Task: estimate the HSE06 (partly with r²SCAN force constants) + T-matrix and Boltzmann transport result for an As_Al center in B3 AlP (neutral point defects, number density 1·10²⁰ cm⁻³) (remark: the same calculation in r2SCAN missed its lab check; from a small supercell, whose images affect the defect strongly).
Answer: ⟨τ_ph-def⁻¹⟩ at 1 THz (IFC perturbation only) 1.3 ns⁻¹, ⟨τ_ph-def⁻¹⟩ at 1.5 THz (IFC perturbation only) 9.3 ns⁻¹, ⟨τ_ph-def⁻¹⟩ at 2 THz (IFC perturbation only) 56 ns⁻¹, ⟨τ_ph-def⁻¹⟩ at 3 THz (IFC perturbation only) 240 ns⁻¹, ⟨τ_ph-def⁻¹⟩ at 4 THz (IFC perturbation only) 100 ns⁻¹ and ⟨τ_ph-def⁻¹⟩ at 6 THz (IFC perturbation only) 47 ns⁻¹

Q: What does r²SCAN on r²SCAN+rVV10 geometries give for a B atom (in BF2; bonded to 2 F, and to C of the surface) of reacted BF3 (split into CH3BF2 (with CH3 from the slab, with no bond to the surface) and F (on Si)) on amorphous SiO2 bearing 4.1 silicon-bound CH3 groups per square nanometer (adsorption density 0.69 nm⁻²) (remark: one small patch, and a learned potential made the glass; other products may be lower)?
A: The ground-state Bader charge of B is 2.27 e, the q_Bader(B) with the core hole (hole charge included) is 1.55 e and the Bader electrons gained by the adsorbate upon core-hole creation (overestimates the charge transfer) is 1.19.

Q: What does LAK on r²SCAN geometries give for an O atom (bonded to 2 In and 1 Ga at 1.80 to 2.15 Å) in amorphous In-Ga-O with In:Ga = 1:2 (defect-free quenched configuration #1) (remark: such values missed their lab check; a learned potential made the glass)?
A: The electric quadrupole coupling constant C_Q of the O-17 nucleus is 4.20 MHz.

Task: estimate the r²SCAN+rVV10 result for the reaction AcOH → C2H3O2* + H* (by C-H scission; AcOH = acetic acid) on clean TiSi2(001) with the C54 structure (slab cell with a surface area of 1.57 nm²) (remark: this method missed its lab check on barriers; includes a rearrangement of the surface; the slab has a lower form).
Answer: activation barrier relative to the adsorbed state 1.79 eV

Q: What does rev-vdW-DF2//r²SCAN+rVV10 give for the etch step (*C)2SiF2 + HF(g) + H2O(g) → (*C)SiF3 + *CH + H2O(g) (HF breaking the Si-C back bond, with H2O as the proton's relay; once the site has reacted with 1 HF) on 4H-SiC(0001), with one H on each top Si atom (0.98 nm² cell) (remark: r2SCAN+rVV10 missed its lab check on barriers; on the hexagonally stacked one of this polytype's two terraces)?
A: The E_a (from the adsorbed state) is 2.32 eV and the relative TS energy (separated reactants = 0) is 1.62 eV.

Task: estimate the PBEsol ΔSCF on r²SCAN+rVV10 geometries result for a surface Rh atom (bonded to 9 Rh, and to N of the adsorbate; 0.2 Å above the adsorbate-free surface's top heavy atom; one of 2 alike) beside intact adsorbed SiMe2(NMe2)2 on clean Rh(111) surface (adsorption density 1.01 nm⁻²) (remark: its lab check passed, but had no case like this).
Answer: binding energy of the Rh 3d5/2 photoemission line (zero at the Fermi level, calibrated using one measured line) 307.03 eV and ΔBE(Rh 3d5/2) vs. the substrate peak -0.18 eV

Q: What does r²SCAN molecular dynamics give for one impact of a neutral 8 eV He atom on clean W(100) surface (θ = 0° from the surface normal, impact parameter b = 0.81 Å (W, top layer) and 1.67 Å (W, depth 1.5 Å), T_slab = 0 K, depth = 0 at the topmost host atom, negative above) (remark: one trajectory, not a mean)?
A: The projectile KE after 19.3 fs is 6.07 eV, the projectile KE after 23.1 fs is 6.21 eV, the projectile KE after 30.5 fs is 6.81 eV, the projectile KE after 37.5 fs is 7.45 eV, the projectile KE after 44.3 fs is 7.62 eV and the projectile KE after 51.1 fs is 7.66 eV.

Task: estimate the LAK on r²SCAN geometries result for a Ga atom (neighbours O at 1.87, 1.92, 1.98, 1.99 and 2.06 Å; nearest metal In at 3.00 Å; 4.92 Å from the defect) at an O vacancy (charge +1; the missing O was bonded to 1 In, 1 Ga and 2 Zn; nearest metals Ga at 1.8 Å, In at 2.1 Å, Zn at 2.3 Å, Zn at 2.5 Å and In at 3.6 Å) in InGaZnO4 (amorphous, quench rate = 270 K/ps) (remark: not checked against measurements; a learned potential made the glass; the isotropic part lacks core polarization; this form is never the stable one in HSE06).
Answer: Fermi contact term of the ⁶⁹Ga nucleus 74.4 MHz, ⁶⁹Ga principal HFCC (smallest in magnitude) 71.4 MHz, ⁶⁹Ga HFC tensor principal value of intermediate magnitude 71.5 MHz and principal ⁶⁹Ga hyperfine coupling constant of largest magnitude 80.3 MHz

Task: estimate the harmonic transition-state theory on RPBE//rev-vdW-DF2 result for the reaction O2* → 2 O* on Ru(10-15) precovered with 8.9 O per nm² (1.35 nm² cell) (remark: the layer rearranges into a higher form than its reference, and a lower one may exist; the search may have missed a lower arrangement of the layer).
Answer: log10 of the rate constant of the forward reaction in s⁻¹ at 200 °C 8.8, log10 of the rate constant of the forward reaction in s⁻¹ at 300 °C 9.5, log10 of the rate constant of the forward reaction in s⁻¹ at 400 °C 10.0 and log10 k_b (s⁻¹ per site, unit coverages) at 300 °C -5.7

Q: What does PBEsol (partly with r²SCAN force constants) + T-matrix and Boltzmann transport give for a Mn_i center in cubic C [Fd-3m] (q = +1, defect density 1×10²⁰ cm⁻³, without phonon-carrier scattering) (remark: the same calculation in r2SCAN missed its lab check on dopants that give free carriers; from a small supercell, whose images affect the defect strongly; rough, as a distortion around the defect is nearly unstable)?
A: The average rate of phonon scattering by defects at 4 THz is 59 ns⁻¹, the average rate of phonon scattering by defects at 6 THz is 610 ns⁻¹, the average rate of phonon scattering by defects at 8 THz is 220 ns⁻¹, the average rate of phonon scattering by defects at 12 THz is 210 ns⁻¹, the average rate of phonon scattering by defects at 16 THz is 210 ns⁻¹ and the average rate of phonon scattering by defects at 24 THz is 200 ns⁻¹.

Task: estimate the HSE06 result for the V_O–Ge_La center in hexagonal La2O3 (most favourable atomic arrangement for each defect charge) (remark: its two charges lie on unlike sites or axes; not checked against measurements).
Answer: (3+/+) CTL above the VBM 2.85 eV

Task: estimate the scalar-relativistic Hartree-Fock result for an isolated neutral Fe–Zr atom pair (lowest-lying state found, measured from the free-atom dissociation limit) (remark: not checked against measurements).
Answer: interatomic potential at 0.25 Å 10599.8 eV, interatomic potential at 0.3 Å 6967.3 eV, interatomic potential at 0.35 Å 4629.3 eV, interatomic potential at 0.4 Å 3220.5 eV, interatomic potential at 0.45 Å 2313.7 eV and interatomic potential at 0.5 Å 1688.6 eV